transition-state theory on r²SCAN+rVV10 run on bare Co(0001), reaction Ru(acac)2(CO)2 → C12H13O6Ru* + H* (by C-H scission; Ru(acac)2(CO)2 = bis(acetylacetonato)dicarbonylruthenium), 1.47 nm² cell, gas at 10 Pa (remark: this method missed its lab check on sticking probabilities; a higher saddle may lie on the way; an unconfirmed saddle; crowded by its periodic images; from a constrained structure, not a true saddle; the adsorbed molecule has a nearly broken bond) finished: Arrhenius activation energy of the reaction from the adsorbed state at 250 °C = 0.21 eV, log10(ν / s⁻¹) of the reaction out of the adsorbed state at 250 °C = 13.0, log10 of the rate constant from the adsorbed state in s⁻¹ at 250 °C = 11.0
transition-state theory on ωB97M-V//r²SCAN+rVV10 run on a-Si3N4 slab terminated by NH2 (4.3 nm⁻²) and NH (4.3 nm⁻²), reaction N-H* + Al(iBu)3 → N-Al(iBu)2* + isobutane (Al(iBu)3 = triisobutylaluminium), A = 2.33 nm², P = 10 Pa (remark: not checked against measurements; its edge-sharing tetrahedra may be unusually reactive; one patch of a glass that a learned potential made; the slab has a lower form) finished: EA (Arrhenius) for volatile product desorption at 250 °C = 0.37 eV, log10 of the rate coefficient for desorption of the gaseous product in s⁻¹ at 250 °C = 11.7
transition-state theory on optB88-vdW//r²SCAN+rVV10 run on bare Cu(111), reaction Ru(acac)3 → C15H20O6Ru* + H* (by C-H scission; Ru(acac)3 = tris(acetylacetonato)ruthenium), 1.48 nm² cell, gas at 10 Pa (remark: r2SCAN+rVV10 missed its lab check on sticking probabilities; a lower, reacted state exists; with estimated vibrations) finished: Arrhenius activation energy of the reaction from the adsorbed state at 250 °C = 0.89 eV, log10 of the rate constant from the adsorbed state in s⁻¹ at 250 °C = 4.1, base-10 logarithm of the reverse rate coefficient in s⁻¹ at 250 °C = 2.4, log10 γ (γ = reaction probability per collision) at 250 °C = -9.7
transition-state theory on HSE06-D3(BJ)//r²SCAN+rVV10 run on amorphous SiO2 with 4.1 OH per nm², reaction O-H* + GaCl3 → O-GaCl2* + HCl at a full inhibitor layer of (dimethylamino)trimethylsilane (bound by SiMe3(NMe2) + H* → SiC3H9* + C2H7N; 2.8 per nm²), 1.45 nm² cell, gas at 10 Pa (remark: not checked against measurements; includes a rearrangement of the surface; one patch of a glass that a learned potential made; the slab has a lower form; with estimated vibrations) finished: Arrhenius activation energy of the reaction from the adsorbed state at 250 °C = 1.03 eV, log10 of the rate constant from the adsorbed state in s⁻¹ at 250 °C = 3.2, base-10 logarithm of the reverse rate coefficient in s⁻¹ at 250 °C = 11.1, log10 γ (γ = reaction probability per collision) at 250 °C = -7.3
optB88-vdW//r²SCAN+rVV10 run on pristine TiN(100), reaction MoO2Cl2 → MoO2Cl2* (between the inhibitors) at a full inhibitor layer of isopropanol (bound by iPrOH → C3H7O* + ½ H2; 5.0 per nm²), less one molecule per cell,, cell footprint 1.78 nm² (remark: not checked against measurements) finished: reaction energy before product desorption, relative to the separated reactants = -3.57 eV
r²SCAN+rVV10 run on bare amorphous HfO2, reaction Ru(dmbd)(CO)3 → RuC9H10O3* (in which its C bonds to the surface's O; Ru(dmbd)(CO)3 = tricarbonyl(2,3-dimethylbutadiene)ruthenium), 1.19 nm² cell (remark: one patch of a glass that a learned potential made) finished: C–O separation at the saddle point for the bond that forms = 2.02 Å, lower limit of the transition-state imaginary frequency = 238 1/cm, zero-point correction to the activation energy measured from the separated reactants = 0.00 eV
r²SCAN+rVV10 run on Ru (0001), bare, reaction TiBr4 → TiBr3* + Br* at a full inhibitor layer of aniline (bound by aniline → C6H6N* + ½ H2; 1.9 per nm²), cell footprint 1.57 nm² (remark: not checked against measurements) finished: reaction energy before product desorption, relative to the separated reactants = -4.12 eV
optB88-vdW//r²SCAN+rVV10 run on Si(100)-(2×1), with one OH and one H on each dimer, and every OH on the same side of the row, reaction Si-H* + RuCp2 → Si-Ru(C5H5)* + CpH (with further changes of bonds; RuCp2 = bis(cyclopentadienyl)ruthenium), 1.18 nm² cell (remark: r2SCAN+rVV10 missed its lab check on barriers) finished: activation energy from the adsorbed state = 2.25 eV, TS energy relative to separated reactants = 1.31 eV
transition-state theory on rev-vdW-DF2//r²SCAN+rVV10 run on bare W(110), reaction C4H9S* + NH3 → BuSH + NH2* at a full inhibitor layer of butanethiol (bound by BuSH → C4H9S* + ½ H2; 6.1 per nm²), 1.48 nm² cell, gas at 10 Pa (remark: r2SCAN+rVV10 missed its lab check on layers' densities and losses; includes a rearrangement of the surface) finished: Arrhenius activation energy of the reaction from the adsorbed state at 250 °C = 1.17 eV, log10 of the rate constant from the adsorbed state in s⁻¹ at 250 °C = 1.8
transition-state theory on r²SCAN+rVV10 run on Mo (110), bare, MoCl5 adsorbed on a full inhibitor layer of (dimethylamino)dimethyl(3,3,3-trifluoropropyl)silane (bound by SiMe2(C2H4CF3)(NMe2) → SiC7H15NF3* + ½ H2; 2.0 per nm²), cell footprint 1.54 nm² (remark: not checked against measurements; the adsorbed precursor is ionized, so this holds only at about one per cell; with estimated vibrations) finished: Arrhenius Ea for molecular desorption at 400 °C = 2.10 eV, log10(A_des / s⁻¹) for molecular desorption at 400 °C = 16.8, log10 of the first-order rate constant for molecular desorption in s⁻¹ at 250 °C = -3.4, log10 of the first-order rate constant for molecular desorption in s⁻¹ at 400 °C = 1.1, log10 of the first-order rate constant for molecular desorption in s⁻¹ at 550 °C = 4.0
transition-state theory on rev-vdW-DF2//r²SCAN+rVV10 run on wurtzite CoO(0001) with 5.7 bridging OH per nm² (a model of cobalt's native oxide), MoCl5 adsorbed on a full inhibitor layer of 3-hexyne (bound by hexyne + H* → C6H11*; 2.8 per nm²), less one molecule per cell,, 1.40 nm² cell (remark: not checked against measurements; this method nearly closes the oxide's gap; with estimated vibrations) finished: Arrhenius Ea for molecular desorption at 400 °C = 2.43 eV, log10 of the first-order rate constant for molecular desorption in s⁻¹ at 250 °C = -5.7, log10 of the first-order rate constant for molecular desorption in s⁻¹ at 400 °C = -0.5, log10 of the first-order rate constant for molecular desorption in s⁻¹ at 550 °C = 2.8
rev-vdW-DF2//r²SCAN+rVV10 run on pristine cubic TaN(100), distorted, reaction [C5H14NSi]* + Hf(NMe2)4 → NMe2* + [C5H14NSi]Hf(NMe2)3* (Hf(NMe2)4 = tetrakis(dimethylamido)hafnium) at a full inhibitor layer of (dimethylamino)trimethylsilane (bound by SiMe3(NMe2) → SiC5H14N* + ½ H2; 1.9 per nm²), cell footprint 1.54 nm² (remark: not checked against measurements; from a constrained structure, not a true saddle; its electronic state is in doubt; the ideal slab's distortion is peculiar to this cell; the true top may be higher) finished: TS energy relative to separated reactants = 1.95 eV, activation energy from the adsorbed state = 2.80 eV